Simulation summary

- LaAlSi2 [P-3m1], (11-20) surface, 4.2 Å film: rev-vdW-DF2 vacuum work function 3.95 eV
- (110) LaTa2Fe3 surface [P4/mmm, No. 123], 6.4 Å slab: AM05 vacuum work function 3.12 eV
- Sc4SiPS2, (100)-cut slab, ≈10-Å-thick layer: DFT-PBEsol vacuum work function 3.75 eV
- HfV2B6 [P6/mmm], (10-10) surface, 13.7 Å film: mBEEF vacuum work function 5.45 eV
- (11-20) Zr2TiVN4 surface [R3m, No. 160], 7.7 Å slab: DFT (r2SCAN) vacuum work function 3.01 eV
- (101) Au2Sn surface [I4/mmm, No. 139], 17.0 Å slab: DFT-PBEsol vacuum work function 4.25 eV
- IrRh3, (111) film, about 11 Å thick, with Pt for the outermost Ir: DFT (r2SCAN) vacuum work function 5.25 eV
- (100) CaNiRuGe2 surface [I-4m2, No. 119], 8.0 Å slab: r2SCAN+rVV10 vacuum work function 4.22 eV
- (10-10) hexagonal close-packed Ba surface, 7.5 Å slab: HSE03 vacuum work function 2.37 eV; vs experiment: Ba (Im-3m): work function = 2.5 eV (approximate value, photoelectric)
- (100) SrAgZn2In surface [Imm2, No. 44], 4.3 Å slab: optPBE-vdW vacuum work function 3.58 eV
- (101) Ti4IrRh surface [P4/mmm, No. 123], 5.8 Å slab: DFT-PBEsol vacuum work function 3.32 eV
- (10-10) Mg3Y3IrZn2 surface [P-62m, No. 189], 18.5 Å slab: mTASK vacuum work function 2.45 eV
- VPd2 [Immm], (100) surface, 9.4 Å film: DFT (r2SCAN) vacuum work function 4.32 eV
- (001) ZrAuGa surface [Pnma, No. 62], 11.8 Å slab: WC vacuum work function 4.05 eV
- (010) Hf3P surface [Cmcm, No. 63], 15.4 Å slab: WC vacuum work function 3.47 eV
- Hf3S2SeTe3 [R3, No. 146], isolated sheet, 4L: rev-vdW-DF2 (remark: doubtful) vacuum work function 4.88 eV